Simulation summary

Calculations on an O atom (bonded to 4 Zn; 3.66 Å from the defect) at interstitial H (charge -1; as a hydroxyl; nearest metals Zn at 2.3 Å, Ga at 2.3 Å, In at 2.6 Å, In at 2.8 Å and In at 2.8 Å) in amorphous InGaZnO4 with a low mass density of 4.75 g cm⁻³ with LAK on r2SCAN geometries (remark: such values missed their lab check; a learned potential made the glass; it may ionize in a larger cell; metals trap two of the electrons, and in HSE06 such forms are almost never as stable as charge +1; includes a lasting rearrangement of the glass) yield a ¹⁷O C_Q of -2.40 MHz.
Calculations on an O atom (bonded to 2 In, 1 Ga and 1 Zn; 2.66 Å from the defect) at an O vacancy holding one H (charge +1; as H on metal; the missing O was bonded to 1 Ga and 2 Zn; nearest metals Ga at 1.8 Å, Zn at 2.0 Å, Zn at 2.3 Å, Zn at 2.9 Å and Zn at 3.2 Å) in amorphous 5:1:3 indium-gallium-zinc oxide with HSE06 on r2SCAN geometries (remark: such values missed their lab check; a learned potential made the glass; the sign means little, as η is near 1) yield a ¹⁷O C_Q of 1.66 MHz.